First-principles data

## ScWB3 in Cmcm
DFT (r2SCAN) results
bulk modulus K: 263 GPa

## Ga3Zn8Ba3 in No. 12
DFT (r2SCAN) results
bulk modulus K: 46 GPa

## Sn4ZnCo2 in No. 166
DFT (r2SCAN) results
bulk modulus K: 96 GPa

## Al4AuPtY2 in No. 38
DFT (r2SCAN) results
bulk modulus K: 105 GPa

## Zr3O2 in No. 167
DFT (r2SCAN) results
bulk modulus K: 189 GPa

## Ba3GaAlGe2 in Imm2
DFT (r2SCAN) results
bulk modulus K: 36 GPa

## Mn4C in No. 221
DFT (r2SCAN) results
bulk modulus K: 103 GPa

## Pd4CuAu4 in I4/mmm
DFT (r2SCAN) results
bulk modulus K: 170 GPa

## Ga2IrHf in No. 63
DFT (r2SCAN) results
bulk modulus K: 167 GPa

## Al3Pd2Ti3 in No. 71
DFT (r2SCAN) results
bulk modulus K: 133 GPa

## TaBiS4 in No. 12
r2SCAN+rVV10 results
bulk modulus K: 36 GPa

## Ga3Ir2Ba4 in No. 12
DFT (r2SCAN) results
bulk modulus K: 37 GPa

## Sr3Ba2Sb4 in No. 14
r2SCAN+rVV10 results
bulk modulus K: 35 GPa

## Pt3Pd4Mn2 in No. 12
DFT (r2SCAN) results
bulk modulus K: 188 GPa

## NpCsSe3 in No. 221
r2SCAN+rVV10 results
bulk modulus K: 46 GPa

## SnGeO4 in No. 65
DFT (r2SCAN) results
bulk modulus K: 230 GPa

## AlGaV4N2 in No. 187
DFT (r2SCAN) results
bulk modulus K: 162 GPa

## Ag2SO4 in No. 121
DFT (r2SCAN) results
bulk modulus K: 48 GPa

## GaNi3Mg2 in No. 166
DFT (r2SCAN) results
bulk modulus K: 126 GPa

## Co2ScB2 in No. 139
DFT (r2SCAN) results
bulk modulus K: 185 GPa

## ZnAg2Sr6 in No. 69
DFT (r2SCAN) results
bulk modulus K: 20 GPa

## Ir2MnMg in No. 123
DFT (r2SCAN) results
bulk modulus K: 191 GPa

## Zn2TlLiO4 in No. 121
DFT (r2SCAN) results
bulk modulus K: 101 GPa

## ZnSrF6 in No. 2
DFT (r2SCAN) results
bulk modulus K: 35 GPa